First-principles data

We ran r2SCAN+rVV10 on Mg-substituted wurtzite ZnO (8.33% cation-site substitution) (fully relaxed, single Zn44Mg4O48 SQS, single domain) (remark: not checked against measurements) and found that its elastic constant C11 is 210 GPa, its elastic constant C12 is 131 GPa, its elastic constant C13 is 116 GPa, its elastic constant C33 is 217 GPa and its elastic constant C44 is 38 GPa.
We ran r2SCAN meta-GGA on the polar Pca2₁ phase of Hf0.5Zr0.5O2 with 12.5 cat.% Te (stress-free, one Hf14Zr14Te4O64 SQS, monodomain, 1 = long axis, 3 = polarization direction with fluorite as the nonpolar reference) (remark: not checked against measurements) and found that its elastic constant C11 is 336 GPa, its elastic constant C22 is 342 GPa, its elastic constant C33 is 351 GPa, its elastic constant C23 is 118 GPa, its elastic constant C13 is 105 GPa and its elastic constant C12 is 142 GPa.